Computed values

Compound	Space group	Case	Theory	Azimuthally averaged tensile surface stress [N/m]
La4ZnGa3	I4/mmm	(001) surface, ending in half a plane of ZnGa over 2 La	DFT (r2SCAN)	0.5
Fe2C	Pnnm	(010) surface, ending in Fe over C	DFT (r2SCAN)	2.0
orthorhombic PrRe4Si2	Cmmm	(110) face, terminated by half a plane of Pr over Re	DFT (r2SCAN)	1.3
monoclinic VAs2	C2/m	(001) face, terminated by As over V	DFT (r2SCAN)	2.9